compound	symmetry	system	method	remark	result
gas-phase oxidative addition Ir(EtCp) + GeH4 → IrH(EtCp)(GeH3)	-	-	ωB97X-D3(BJ)	-	separation in the product of the germanium and hydrogen atoms whose bond was cleaved 2.70 Å; residual Ge···H Mayer bond order in the product after cleavage of that bond 0.04; length of the new iridium–germanium bond in the reaction product 2.42 Å; MBO of the newly formed Ir–Ge bond in the product 0.95; length of the new iridium–hydrogen bond in the reaction product 1.61 Å; MBO of the newly formed Ir–H bond in the product 0.91
SiO2(101) (α-cristobalite, 4.9 single silanols/nm²)	-	band of the Si-O stretch of OH bonded to Si (mixed with the motion of the slab's own bonds; 5 modes per cell) at the reacting site after the step O-SiMe3* + Si2Cl6 → O-Si(SiCl3)Cl2* + SiMe3Cl (earlier: SiMe3(NMe2) binds at O-H and loses NMe2 as HNMe2; SiCl3 = trichlorosilyl), simulation cell of 1.6 nm²	GGA-PBEsol	not checked against measurements; the product may have lower forms; rough, from few k-points	in-plane infrared intensity I_x + I_y per cell 300 km/mol
amorphous In-Ga-Zn oxide (In:Ga:Zn = 5:1:6)	-	O atom (bonded to 3 In and 1 Zn; 2.83 Å from the defect) at interstitial H (charge +1; as a hydroxyl; nearest metals Zn at 2.4 Å, In at 2.5 Å, In at 2.6 Å, In at 2.7 Å and In at 3.0 Å)	r²SCAN	such values missed their lab check; a learned potential made the glass; the structure isn't a minimum in HSE06	nuclear quadrupole coupling constant C_Q of ¹⁷O -1.80 MHz; η_Q 0.32
gas-phase dissociation Co(CO)(NO)(NMe3) → Co(CO)(NO) + NMe3	-	-	PBE0-D3(BJ)//ωB97X-D3(BJ)	not checked against measurements	bond dissociation energy (BDE) at 0 K 1.25 eV
intermediate formed when InH(CH3)2 undergoes gas-phase ligand exchange with BH3 to yield InH2(CH3) and BH2CH3	-	total spin 0, having both the existing and the new bonds	ωB97M-V//ωB97X-D3(BJ)	not checked against measurements	relative enthalpy ΔH at 298 K (isolated reactants taken as zero) -111.3 kJ mol⁻¹
bilayer of GaSe-type Ga2SSe (S-Ga-Ga-Se from the bottom) on GaSe-type Ga2SSe (Se-Ga-Ga-S from the bottom) midway between AbbA BccB and AbbA CaaC stacking	-	stacking written from the bottom layer up, anion sites capitalized	r2SCAN+rVV10	not checked against measurements	energy referenced to the AbbA BccB configuration 15.24 meV per unit cell; van der Waals gap (distance between facing atomic planes) 3.279 Å
GaP	-	Va(P)–Te(P), lowest-energy structure taken separately for each charge	r²SCAN	not checked against measurements	relaxation volume in charge state 0 -4.3 Å3; lowest (most negative or least positive) strain derivative of the formation energy among defect orientations, (001) biaxial tension, q = 0 -62 meV/%; largest (most positive or least negative) strain derivative of the formation energy among defect orientations, (001) biaxial tension, q = 0 205 meV/%; rate of change of the formation energy with uniaxial-stress tensile strain along [110], q = 0, lowest value over orientations -50 meV/%; rate of change of the formation energy with uniaxial-stress tensile strain along [110], q = 0, highest value over orientations 113 meV/%
AlH2(N(CH3)3) adsorbed at the Al-terminated (10-11) face of Ni2Al3	-	-	rev-vdW-DF2	this method missed its lab check	ΔE_f [Al(s), CH4(g), NH3(g), H2(g) reference] 1.04 eV
AlN	-	Y(Al), charge +1, spin 1/2, about Cs symmetry, nucleus: N with 4 Al at 1.85 to 1.91 Å, 2.78 Å from the atom with the most spin, mean of 2 alike	HSE06	-	¹⁴N isotropic hyperfine coupling constant 2.98 MHz; ¹⁴N anisotropic hyperfine constant b (A∥ = a + 2b) 3.87 MHz; ¹⁴N NQCC 0.19 MHz; quadrupolar asymmetry parameter η_Q 0.66; spin density integrated over the atom's Voronoi cell 0.068 electrons; l = 0 projected spin population in the atom's PAW sphere 0.002 electrons
CoSi	P213	Cl trapped at a vacancy of Co, Cl next to 5 Si and 2 Co, including the vacancy's formation, Cl taken from HCl with release of H2, removed Co referred to the pure element	RPBE on rescaled r2SCAN geometries	not checked against measurements	energy of solution ΔE_sol (ZPE not included) 7.22 eV; solution energy including r2SCAN zero-point energy 7.22 eV
rutile GeO2	-	Al(Ge)–Al(Ge), charge 0, spin 1, about Cs symmetry, nucleus: Al with 6 O at 1.85 to 2.02 Å, part of the defect, 2.02 Å from the atom with the most spin	r2SCAN on HSE06 geometries	-	aluminum-27 nuclear quadrupole coupling eQV_zz/h -4.54 MHz; spin density integrated over the atom's Voronoi cell -0.008 electrons
CdTe	-	Ni(Cd), total magnetic moment 2 μB for q = 0 and 1 μB for q = -1	HSE06	such values missed their lab check	relaxation energy in charge state 0, from the equilibrium geometry of charge state -1 0.17 eV; Huang–Rhys factor on the q = 0 potential energy surface, starting from the q = -1 structure 16; effective phonon energy ħΩ in charge state 0, along the 0/-1 configuration coordinate 9 meV; relaxation energy in charge state -1, from the equilibrium geometry of charge state 0 0.16 eV; Huang–Rhys factor on the q = -1 potential energy surface, starting from the q = 0 structure 15; effective phonon energy ħΩ in charge state -1, along the 0/-1 configuration coordinate 9 meV
zircon-type HfSiO4	-	Mn(Hf), total magnetic moment 4 μB for q = -1 and 5 μB for q = -2	r²SCAN	from an extrapolated curve; such barriers missed their lab check, and real ones can be far lower	ΔE_b for electron capture, q = -1 (classical, from potential energy curves along the configuration coordinate) 0.95 eV
gas-phase dissociative ionization e⁻ + Hf(allyl)(NMe2)3 → Hf(NMe2)3⁺ + allyl + 2 e⁻	-	-	r2SCAN-D4//ωB97X-D3(BJ)	not checked against measurements	minimum energy thermochemically required for the reaction at 0 K 8.00 eV
free-standing (001) slab of monoclinic (P21/c) ZrO2 with 6 cation layers	-	p(2×1), clean surfaces, 1 Y on Zr sites plus 1 H interstitial per 54 Å², dopants one cation layer below the surface	PBEsol on r2SCAN+rVV10 geometries	not checked against measurements	Y substitution energy, bixbyite Y2O3 and H2O in, monoclinic ZrO2 out -0.686 eV per Y; doping-induced change in the vacuum level difference (dopant-side surface minus opposite surface) -0.28 eV
(Lu, H) co-doped anatase TiO2 (1 Lu_Ti + 1 H_i in 16 f.u.)	-	lowest-energy config. found, stress = 0, SG Pm, ideal anatase axes a ≤ b	GGA-PBEsol	the same calculation in PBEsol on the r2SCAN+rVV10 structure missed its lab check	optical dielectric constant along the a axis 6.54; b-axis optical permittivity 6.38; cc component of the high-frequency dielectric tensor ε_∞ 5.96